Simulation summary

a B4 Hf2 Hg4 Mg1 Ti2(0001) slab (P3̄m1, no. 164) was studied in PBEsol, where its surface energy per unit area equals 1.0 J/m^2. The (010) surface of LaYScAlO6 (P21) was studied in r²SCAN, where its surface energy per unit area equals 1.4 J/m^2. Within r²SCAN, the (20-21) surface of Hf6PtAlSb (P-6) is found to have a surface energy per unit area of 1.9 J/m^2. Within r²SCAN, a Hf3 P1(112) slab (I4̄, no. 82) is found to have a surface energy per unit area of 2.1 J/m^2.